First-principles data

Q: What does CCSD(T)//ωB97X-D3(BJ) give for gaseous SiEtCl2 (name: dichloro(ethyl)silicon) (remark: not checked against measurements)?
A: The ionization energy without geometry relaxation is 8.31 eV, the adiabatic ionisation potential (AIP) is 7.15 eV, the vertical EA is 1.33 eV and the vertical electron detachment energy of the anion is 2.95 eV.